First-principles data

When ZrNb2V3Ir2 [C2] is calculated with DFT-r2SCAN, the mean bond length at the Nb site for 14-fold coordination is 2.917 Å and the mean bond length at the V site for 14-fold coordination is 2.905 Å.
When Cu<sub>3</sub>NbNiTi<sub>3</sub> [#25] is calculated with DFT-r2SCAN, the mean bond length at the Nb site for 14-fold coordination is 2.869 Å.
We ran DFT-r2SCAN on TiNbMoAl2 [P-1] and found that its mean bond length at the Nb site for 14-fold coordination is 2.947 Å.